First-principles data

- AlGeSe4 (space group I-42m, No. 121): r²SCAN+rVV10 heat of formation -0.48 eV per atom
- Nb6BiTe (space group Pm-3, No. 200): revTPSS heat of formation -0.18 eV per atom
- LiDyOF2 (space group Cmcm): r2SCAN heat of formation -3.76 eV per atom
- ordered CaSe0.5S0.5 (space group R-3m, No. 166): r²SCAN+rVV10 heat of formation -2.37 eV per atom
- Cs2Mg2PtTiSb2O12 (space group P2, No. 3): r2SCAN heat of formation -2.06 eV per atom
- CrTi4N5 (space group I4/mmm): r2SCAN heat of formation -1.71 eV per atom
- HgCdGeS4 (space group Pc, No. 7): HSE06+D3 heat of formation -0.46 eV per atom
- Bi2AsS2 (space group C2/m, No. 12): r²SCAN+rVV10 heat of formation -0.30 eV per atom
- vanadium difluoride (VF2) (space group P-3m1, No. 164): r²SCAN+U+rVV10 heat of formation -2.89 eV per atom
- BiCu16Hg7InSi7Te32 (space group P-42m, No. 111): HSEsol heat of formation -0.21 eV per atom
- CuReO4 (space group Fd-3m): r²SCAN+U heat of formation -1.50 eV per atom
- ScPd2 (space group P6222, No. 180): r²SCAN+rVV10 heat of formation -0.86 eV per atom
- Ir2Ga2Al (space group I4/mmm): r2SCAN heat of formation -0.54 eV per atom
- PtTi4O10 (space group P42/mnm): r²SCAN+U heat of formation -2.77 eV per atom
- ScNbCo2Si2 (space group Pmn21, No. 31): r2SCAN heat of formation -0.69 eV per atom
- CoAl3 (space group C2/m, No. 12): r2SCAN heat of formation -0.36 eV per atom [experimental value: CoAl3 (phase not stated): formation enthalpy -36.4 kcal/mol (298 K)]
- TiMo2B4 (space group Immm, No. 71): r2SCAN heat of formation -0.76 eV per atom
- Na2Sr4(O2)5 (space group C2/c): r2SCAN heat of formation -1.86 eV per atom
- barium metaniobate (BaNb2O6) (space group P-1, No. 2): r2SCAN heat of formation -3.08 eV per atom
- LiTl2In3F12 (space group P21/c, No. 14): r²SCAN+rVV10 heat of formation -2.70 eV per atom
- LiMgAl (space group Fddd): r2SCAN heat of formation -0.01 eV per atom
- Zr8Al (space group I4/mmm): r2SCAN heat of formation -0.09 eV per atom
- SrV3O9 (space group C2221): r2SCAN heat of formation -2.49 eV per atom
- Ba2RhH2 (space group I4/mmm, No. 139): r²SCAN+rVV10 heat of formation -0.47 eV per atom